| Compound | Symmetry | Case | Theory | Remark | Isotropic hyperfine interaction with the oxygen-17 nucleus [MHz] | Electron–nuclear dipolar coupling constant T for ¹⁷O (A∥ = A_iso + 2T) [MHz] | ¹⁷O nuclear quadrupole coupling e²Qq/h [MHz] | Site spin magnetisation (Voronoi-cell integration) [electrons] |
|---|---|---|---|---|---|---|---|---|
| alpha-quartz SiO2 | P3_221, trigonal | P-B pair (P_{Si}–B_{Si}), charge +1, spin 1/2, about C1 symmetry, nucleus: O with 1 B at 1.39 Å and 1 Si at 1.61 Å, 2.45 Å from the atom with the most spin | PBEsol on HSE06 geometries | - | -1.74 | -10.6 | -5.77 | 0.066 |
| monoclinic HfO2 | P21/c | Ru on Hf's site, charge 0, spin 1, about C1 symmetry, nucleus: O with 1 Ru at 1.98 Å and 2 Hf at 2.12 to 2.17 Å, 1.98 Å from the atom with the most spin | DD-PBE0 on HSE06 geometries | - | -2.49 | -7.94 | -4.81 | 0.099 |
| α-Al2O3 | - | N interstitial (N_{i}), charge +1, spin 1, about C1 symmetry, nucleus: O with 4 Al at 1.84 to 2.01 Å, 2.57 Å from the atom with the most spin | DD-PBE0 on HSE06 geometries | a lower, rearranged state exists; the ground state is unsure | -6.81 | -3.04 | 2.71 | 0.030 |